Calculated properties

DFT-HSE06 gives the B_C-Ga_Si associate in 4H-SiC (4H polytype, charge -1, spin 1/2, on the hexagonal site of Si and the quasi-cubic site of C, about Cs symmetry, nucleus: C with 4 Si at 1.87 to 1.90 Å, 2.99 Å from the atom with the most spin, mean of 2 alike) a principal ¹³C hyperfine coupling constant of smallest magnitude of 10.1 MHz, an intermediate-magnitude principal value of the ¹³C hyperfine tensor of 10.4 MHz, a ¹³C hyperfine tensor eigenvalue with the largest absolute value of 26.6 MHz and a part of the ¹³C hyperfine constant a_iso due to core-electron spin polarization of -5.88 MHz.

DFT-HSE06 gives Ge on C's site next to S on C's site in C [Fd-3m] (charge -1, spin 1/2, about Cs symmetry, nucleus: C with 4 C at 1.53 to 1.59 Å, 4.56 Å from the atom with the most spin) a principal ¹³C hyperfine coupling constant of smallest magnitude of 54.9 MHz, an intermediate-magnitude principal value of the ¹³C hyperfine tensor of 55.8 MHz, a ¹³C hyperfine tensor eigenvalue with the largest absolute value of 55.9 MHz and a part of the ¹³C hyperfine constant a_iso due to core-electron spin polarization of 1.70 MHz.